Calculated properties

*HCHO → *HCO + *H over Ru(10-15); harmonic transition-state theory on r2SCAN+rVV10//rev-vdW-DF2 (remark: the same calculation in rev-vdW-DF2 missed its lab check on barriers); log10 of the forward rate constant in s⁻¹ (200 °C) 12.1; log10 of the forward rate constant in s⁻¹ (300 °C) 12.3; log10 of the forward rate constant in s⁻¹ (400 °C) 12.4; log10 of the backward rate constant in s⁻¹ (300 °C, per site at unit coverages) 5.5; log10 of the reaction probability per collision from the gas (300 °C) 0.0